Simulation summary

| compound | symmetry | functional | result |
|---|---|---|---|
| rhombohedral Rb2Mg3H8 | R-3m, no. 166 | r2SCAN | magnetic moment per atom 0.00 μB/atom |
| rhombohedral Mn7F16 | R-3, no. 148 | r²SCAN+U | volumetric mass density 3.64 g/cm^3; formation energy with respect to competing phases 30 meV atom⁻¹ |